Simulation summary

| Crystal | Symmetry | Method | Result |
|---|---|---|---|
| AuAg2La3 | Cmmm | r2SCAN | free-carrier plasma energy without interband screening 4.58 eV; lowest unscreened intraband plasma energy over electric-field directions 4.29 eV; lowest plasmon excitation energy 11.20 eV; plasmonic quality factor −ε1/ε2 at 633 nm 0.22; solar absorptance of an opaque sample 40 %; visible light transmission (VLT) through a 10 nm film 33 % |
| K2PuO6 | C2/m | r2SCAN | theoretical electronic band gap 0.9 eV |